| formula | symmetry | system | expt. | method | remark | electron affinity (EA) [eV] |
|---|---|---|---|---|---|---|
| MgZnSnF6 (10-11) surface | #149 | terminated by F over F and Zn, from the bulk band edges | - | hybrid DFT (HSE06) | - | 2.41 |
| RbPSe6 (010) surface | #29 | terminated by Se over Se and 2 Se, from the bulk band edges | - | hybrid DFT (HSE06) | - | 3.41 |
| orthorhombic silver(II) fluoride (100) surface | - | terminated by a half layer of Ag over F, from the bulk band edges | - | hybrid DFT (HSE06) | - | 5.94 |
| Zn2SnSiAs4 (001) surface | #82 | terminated by a half layer of ZnSn over 2 As, from the bulk band edges | - | DFT (r2SCAN) | - | 3.54 |
| molybdenum trioxide (10-1) surface | #7 | terminated by a half layer of O over 2 O and Mo2O, from the bulk band edges | MoO3 (Pnma): electron affinity = 6.4 eV | hybrid DFT (HSE06) | - | 6.41 |
| calcium gluconate (201) surface | #5 | terminated by H (out of HO) over O, HO (out of H3O), H2C2, 2 H (out of H3O), HC2, O (out of HO) and O, from the bulk band edges | - | r2SCAN+rVV10 | - | 2.34 |
| RbNaS | P4/nmm | (001) surface, ending in Rb over S, from the bulk band edges | - | hybrid DFT (HSE06) | - | -0.06 |
| CrF5 | Pbcm | (100) surface, ending in F over 2 F, from the bulk band edges | - | hybrid DFT (HSE06) | - | 7.82 |
| Ba2SrO3 | Immm | (001) surface, ending in half a plane of SrO over O, from the bulk band edges | - | DFT (r2SCAN) | - | 0.90 |
| 1T-HfS2 | P-3m1 | (0001) surface, ending in S over Hf, from the bulk band edges | - | r2SCAN+rVV10 | - | 5.20 |
| Mg2Si2AsP3 | C2 | (100) surface, ending in half a plane of P over MgSi, from the bulk band edges | - | DFT (r2SCAN) | - | 4.24 |
| NH4V(NH3)O(PO4) | #4 | (100) facet, terminated by H over H and H, from the bulk band edges | - | hybrid DFT (HSE06) | - | 1.36 |
| half-Heusler DyPtSb (110) surface | - | terminated by DyPtSb over DyPtSb, from the bulk band edges | - | DFT (r2SCAN) | 4f levels left out | 3.33 |
| lithium orthoniobate (010) surface | #13 | terminated by Li over LiO2, from the bulk band edges | - | hybrid DFT (HSE06) | - | 1.91 |
| HoHSe (0001) surface | #187 | terminated by a half layer of Se over HoH, from the bulk band edges | - | hybrid DFT (HSE06) | 4f levels left out | 4.21 |
| V4Co5Sb5 (110) surface | #82 | terminated by a half layer of Sb over Co, from the bulk band edges | - | DFT (r2SCAN) | - | 3.89 |
| La5MnOs3O16 (010) surface | #2 | terminated by O over O, O, La, LaOs, La, O, O, 2 O, O, 2 O and Os, from the bulk band edges | - | r2SCAN+U | - | 3.26 |
| Sr2ZnBiN (10-1) surface | #11 | terminated by Bi over Sr, from the bulk band edges | - | hybrid DFT (HSE06) | - | 2.77 |
| Li5La5Si4N12 (101) surface | #117 | terminated by LaN2 (out of LiLaSiN2) over LiN, from the bulk band edges | - | DFT (r2SCAN) | - | 0.78 |
| silver orthovanadate (11-1) surface | #15 | terminated by a half layer of Ag over O, from the bulk band edges | - | hybrid DFT (HSE06) | - | 4.19 |
| Ba2P7Br (001) surface | #11 | terminated by P over P and Ba, from the bulk band edges | - | r2SCAN+rVV10 | - | 2.92 |
| C6H8ClCuN2 (100) surface | #15 | terminated by 2 H over H, from the bulk band edges | - | r2SCAN+rVV10 | - | 2.36 |
| Ag3(NO3)2(N3) | #36 | (100) facet, terminated by O over NO, from the bulk band edges | - | hybrid DFT (HSE06) | - | 4.53 |
| SrCu2S2 (001) surface | #62 | terminated by SrS over Cu, from the bulk band edges | - | hybrid DFT (HSE06) | - | 1.59 |
| rubidium metavanadate (120) surface | #57 | terminated by 2 O over O, from the bulk band edges | - | hybrid DFT (HSE06) | - | 3.62 |
| AgHg2GaS4 (110) surface | #121 | terminated by S over 2 Hg, from the bulk band edges | - | DFT (r2SCAN) | - | 5.47 |
| GeF3 (210) surface | #225 | terminated by F over F and Ge2F2, from the bulk band edges | - | DFT (r2SCAN) | - | 4.07 |
| MgHgCd2S4 (110) surface | #121 | terminated by Cd2S2 over MgHgS2, from the bulk band edges | - | hybrid DFT (HSE06) | - | 4.50 |
| Ba2HfO4 (100) surface | #139 | terminated by Ba2HfO4 over Ba2HfO4, from the bulk band edges | - | hybrid DFT (HSE06) | - | 0.03 |
| SnGeTe2 (10-11) surface | #166 | terminated by a half layer of Sn over Te, from the bulk band edges | - | hybrid DFT (HSE06) | - | 3.82 |
| HgCd2S3 (100) surface | #36 | terminated by CdS over CdS, from the bulk band edges | - | hybrid DFT (HSE06) | - | 4.90 |
| Li2FeBr4 (010) surface | #65 | terminated by a half layer of FeBr2 over Br, from the bulk band edges | - | r2SCAN+U | - | 3.33 |